DFT results

SiC [Cmmm, #65]
functional: r2SCAN+D3(BJ)
distance from C to its farthest first-shell neighbor: 1.370 Å

GeSiC [Imm2, #44], -1.5% [100] uniaxial strain
functional: r2SCAN
distance from C to its farthest first-shell neighbor: 2.043 Å
average transverse strain: 0.286 %

Rb2CuAuC4 [Pmmm, #47], P = 0.5 GPa
functional: HSE06
distance from C to its farthest first-shell neighbor: 1.240 Å
(V − V0)/V0: -3.182 %

Co2C [Pnnm, #58], +2.4% [100] uniaxial strain
functional: r2SCAN
distance from C to its farthest first-shell neighbor: 1.893 Å
average transverse strain: -0.803 %

NbZr2C [Cmcm], +2% biaxial strain in the (010) plane
functional: PBEsol
distance from C to its farthest first-shell neighbor: 2.645 Å
perpendicular strain ε⊥ along the (010) normal: -1.440 %

HfSiC2 [Pmc21, #26], biaxial ε∥ = -3.6%, (001) plane
functional: HSE06
distance from C to its farthest first-shell neighbor: 2.088 Å
perpendicular strain ε⊥ along the (001) normal: 5.120 %

SiCN2 [Pmn21], +1% biaxial strain in the (001) plane
functional: r2SCAN
distance from C to its farthest first-shell neighbor: 1.569 Å
perpendicular strain ε⊥ along the (001) normal: -0.769 %

CN [Pnnm, #58], biaxial ε∥ = -4.5%, (010) plane
functional: HSE06
distance from C to its farthest first-shell neighbor: 1.589 Å
perpendicular strain ε⊥ along the (010) normal: 2.813 %